Simulation summary

crystal; symmetry; system; method; theoretical energy band gap [eV]
K₂SCl₄Br₂(101) surface; I4/m; 17.0 Å thick film; PBEsol+D3(BJ); 1.99
CaCu₃; R-3m; -; MVS; 0.00
IrRhCoAl₃(110) surface; P4mm; 6.2 Å thick film; HSE06; 0.00
Y7Pt2Se2; Imm2; (010) surface, 7.5 Å film; HSE06; 0.00